compound & symmetry & system & method & remark & defect formation enthalpy ΔH$_{f}$ [eV] \\
\hline
Nb$_{2}$Zr$_{2}$CN & P4mm & neutral carbon antisite on the nitrogen site (C$_\text{N}$), 24-atom cell, μ$_{i}$ = μ$_{i}$(pure element) & WC & doubtful: it includes the strain energy of another functional's geometry & 1.52 \\